First-principles data

When substitutional Fe on an Ga site near the amorphous Al2O3/amorphous InGa3Zn2O8 interface (d = 0.4 Å from interface 1 into a-InGa3Zn2O8, local coordination 4 × O) is calculated with hybrid DFT (HSE06) (remark: one site in one model; includes a wider rearrangement of the stack; not converged with the cell's size; an unsure charge correction), the transition level above valence band of amorphous InGa3Zn2O8 (+2/+1) is 1.06 eV, the transition level below conduction band of amorphous InGa3Zn2O8 (+2/+1) is 1.80 eV, the transition level above valence band of amorphous Al2O3 (+2/+1) is 0.80 eV and the transition level below conduction band of amorphous Al2O3 (+2/+1) is 4.64 eV.